{"compound": "PbMgCd4O2(OH)6F4", "space_group": "Pm", "method": "r2SCAN+rVV10", "shear modulus [GPa]": 35, "Young's modulus [GPa]": 94}
{"compound": "ordered Cs0.6Li0.4I", "space_group": "Pnma", "method": "r2SCAN meta-GGA", "shear modulus [GPa]": 5, "Young's modulus [GPa]": 12}
{"compound": "NiAl2O4", "space_group": "R-3m", "method": "r2SCAN+U+rVV10", "shear modulus [GPa]": 32, "Young's modulus [GPa]": 85}
{"compound": "Fe2WO6", "space_group": "R3m", "method": "r2SCAN meta-GGA", "shear modulus [GPa]": 35, "Young's modulus [GPa]": 94}
{"compound": "HfTiWAu", "space_group": "P4/nmm", "method": "r2SCAN meta-GGA", "shear modulus [GPa]": 48}
{"compound": "NaCoTaS3", "space_group": "P3m1", "method": "r2SCAN meta-GGA", "shear modulus [GPa]": 47, "Young's modulus [GPa]": 118}
{"compound": "Fe6Ge2Si", "space_group": "P-62m", "method": "r2SCAN meta-GGA", "shear modulus [GPa]": 68, "Young's modulus [GPa]": 180}
{"compound": "Fr2HgO2", "space_group": "P42/mnm", "method": "r2SCAN meta-GGA", "shear modulus [GPa]": 3, "Young's modulus [GPa]": 9}
{"compound": "Mg3MnFe4Mo4O16", "space_group": "Cm", "method": "r2SCAN+U", "shear modulus [GPa]": 65, "Young's modulus [GPa]": 174}
{"compound": "Ca3Be2Si3", "space_group": "Cmcm", "method": "DFT (PBEsol)", "shear modulus [GPa]": 46.5, "Young's modulus [GPa]": 111}
{"compound": "V7Ni", "space_group": "Pm-3", "method": "r2SCAN meta-GGA", "shear modulus [GPa]": 78, "Young's modulus [GPa]": 208}
{"compound": "boron trioxide", "space_group": "Cc", "method": "r2SCAN meta-GGA", "shear modulus [GPa]": 169, "Young's modulus [GPa]": 394, "measured": "B2O3 (amorphous): Young's modulus = 17.4 GPa (293 K); B2O3 (amorphous, glass): shear modulus = 6.55 GPa (298 K)"}
{"compound": "Mn2Fe5GaN8", "space_group": "Cm", "method": "r2SCAN meta-GGA", "shear modulus [GPa]": 59, "Young's modulus [GPa]": 159}
{"compound": "LuY3Cu4Ge2Si2", "space_group": "Cmcm", "method": "r2SCAN+rVV10", "shear modulus [GPa]": 63, "Young's modulus [GPa]": 157}
{"compound": "Ti3Ga2", "space_group": "I4/mmm", "method": "r2SCAN meta-GGA", "shear modulus [GPa]": 67, "Young's modulus [GPa]": 170}
{"compound": "Ca6ZrSi4", "space_group": "P-43m", "method": "r2SCAN meta-GGA", "shear modulus [GPa]": 15, "Young's modulus [GPa]": 40}
{"compound": "NbRh3Bi12", "space_group": "R-3", "method": "r2SCAN meta-GGA", "shear modulus [GPa]": 29, "Young's modulus [GPa]": 77}
{"compound": "AlMoO3", "space_group": "P63/mmc", "method": "r2SCAN+U", "shear modulus [GPa]": 88, "Young's modulus [GPa]": 232}
{"compound": "ordered Sc0.5Al0.5NbN2", "space_group": "P-3m1", "method": "r2SCAN meta-GGA", "shear modulus [GPa]": 215, "Young's modulus [GPa]": 518}
{"compound": "vanadium diselenide", "space_group": "P-3m1", "method": "DFT-LDA", "shear modulus [GPa]": 36, "Young's modulus [GPa]": 89}
{"compound": "molybdenum tetrafluoride", "space_group": "Fdd2", "method": "r2SCAN+U+rVV10", "shear modulus [GPa]": 15, "Young's modulus [GPa]": 39}
{"compound": "Sc2Ti3IrO12", "space_group": "P321", "method": "r2SCAN+U", "shear modulus [GPa]": 84, "Young's modulus [GPa]": 220}
{"compound": "Zr3Mo3B2CN3", "space_group": "Amm2", "method": "r2SCAN meta-GGA", "shear modulus [GPa]": 171, "Young's modulus [GPa]": 428}
{"compound": "Cr4InGeC2", "space_group": "P63/mmc", "method": "r2SCAN meta-GGA", "shear modulus [GPa]": 83, "Young's modulus [GPa]": 203}
{"compound": "MgTi2CN2", "space_group": "P-3m1", "method": "r2SCAN meta-GGA", "shear modulus [GPa]": 177, "Young's modulus [GPa]": 423}
{"compound": "AlW3N5", "space_group": "Pmn21", "method": "r2SCAN meta-GGA", "shear modulus [GPa]": 176, "Young's modulus [GPa]": 437}
{"compound": "Mn2FeAl3", "space_group": "P-3m1", "method": "DFT (PBEsol)", "shear modulus [GPa]": 59, "Young's modulus [GPa]": 157}
{"compound": "MnCoGe", "space_group": "P63mc", "method": "r2SCAN meta-GGA", "shear modulus [GPa]": 60, "Young's modulus [GPa]": 157}
{"compound": "Th5AuSiAs3", "space_group": "Imm2", "method": "r2SCAN+rVV10", "shear modulus [GPa]": 46, "Young's modulus [GPa]": 120}
{"compound": "Li6MgSe4", "space_group": "P-42m", "method": "r2SCAN meta-GGA", "shear modulus [GPa]": 25, "Young's modulus [GPa]": 60}
{"compound": "AgAlO2", "space_group": "Pna21", "method": "r2SCAN meta-GGA", "shear modulus [GPa]": 32, "Young's modulus [GPa]": 88}
{"compound": "C5H4O3N2S2", "space_group": "P-1", "method": "r2SCAN+rVV10", "shear modulus [GPa]": 10, "Young's modulus [GPa]": 27}